When double perovskite ScBa₂SbO₆ (+2.25% biaxial strain parallel to (001), zero out-of-plane strain) is calculated with r2SCAN, the static dielectric constant is 25.8. Measurements on unstrained ScBa2SbO6 (tetragonal) find a static permittivity of 24.3 (at 1 MHz).
When ScYGe₂O₇ (C2) is calculated with r2SCAN, the static dielectric constant is 11.1.
We ran PBEsol on InBi3Sb4O12 (P1) and found that its static dielectric constant is 22.9.
We ran r2SCAN on AlInNa₂SeS₃ (P1) and found that its static dielectric constant is 7.5.
When C₂INO (P1̄) is calculated with r2SCAN+D3(BJ)-ATM, the static dielectric constant is 3.4.
When bismuth phosphate (Cmcm) (external pressure of 2 GPa) is calculated with r2SCAN, the static dielectric constant is 69.2.
When Zn2SnO4 (I-42m) is calculated with r2SCAN, the static dielectric constant is 7.8.
We ran PBEsol on tetragonal SrHfO3 (I4/mcm) (+3% biaxial strain in the (100) plane) and found that its static dielectric constant is 53.9. When unstrained SrHfO3 (Pnma) is measured, the static permittivity is 28 (single crystal).